According to SevenNet-0 (machine-learned potential), Rh3Co4Ti (Pmm2, no. 25) (remark: without LO-TO splitting) has a highest-frequency Γ mode without LO–TO splitting of 257 cm-1. At the MACE-MPA-0 (machine-learned potential) level, CaLaSn4 (F-43m) (remark: without LO-TO splitting) shows a highest-frequency Γ mode without LO–TO splitting of 134 cm-1. At the DFT-PBEsol level, Nb2NiSb (P21/m) (remark: without LO-TO splitting) shows a highest-frequency Γ mode without LO–TO splitting of 274 cm-1. According to DFT-HSE06, Ta2WMo5 (I4/mmm, no. 139) (remark: without LO-TO splitting) has a highest-frequency Γ mode without LO–TO splitting of 273 cm-1. According to DFT-PBEsol, an isolated sheet of C3NH5Br (remark: without LO-TO splitting) has a highest-frequency Γ mode without LO–TO splitting of 3109 cm-1. At the DFT-PBEsol level, B3AlAs4 (Amm2, no. 38) (remark: without LO-TO splitting) shows a highest-frequency Γ mode without LO–TO splitting of 664 cm-1. According to PET-OMat-S (machine-learned potential), TaVW2C3 (R3m, no. 160) (remark: without LO-TO splitting) has a highest-frequency Γ mode without LO–TO splitting of 690 cm-1. At the PET-OMat-S+D3(BJ) (machine-learned potential) level, Ag3CuTl4Te8 (P-4, no. 81) (remark: without LO-TO splitting) shows a highest-frequency Γ mode without LO–TO splitting of 169 cm-1. At the WC level, MgTiBr6 (R-3) (remark: without LO-TO splitting) shows a highest-frequency Γ mode without LO–TO splitting of 267 cm-1. At the DFT-PBEsol level, TiSiSe (P4/nmm) (remark: without LO-TO splitting) shows a highest-frequency Γ mode without LO–TO splitting of 403 cm-1. At the rVV10 level, C6H16Cu2N2O12 (P-1) (at 1.5 GPa) (remark: without LO-TO splitting) shows a highest-frequency Γ mode without LO–TO splitting of 3380 cm-1. At the PET-MAD-S 1.6+D3(BJ) (machine-learned potential) level, CsBaTeF (P4/nmm) (remark: without LO-TO splitting) shows a highest-frequency Γ mode without LO–TO splitting of 230 cm-1. According to DFT-HSE06, Ti5Ir3 (Im-3m, no. 229) (remark: without LO-TO splitting) has a highest-frequency Γ mode without LO–TO splitting of 307 cm-1. At the DFT-PBEsol level, Hf8Si (I4/mmm, no. 139) (remark: without LO-TO splitting) shows a highest-frequency Γ mode without LO–TO splitting of 241 cm-1. At the DFT-PBEsol level, Ni5Cu3 (Cmmm) (remark: without LO-TO splitting) shows a highest-frequency Γ mode without LO–TO splitting of 295 cm-1. According to PET-OMat-S (machine-learned potential), Rh2ZnCoBi8 (I4/mmm, no. 139) (remark: without LO-TO splitting) has a highest-frequency Γ mode without LO–TO splitting of 130 cm-1.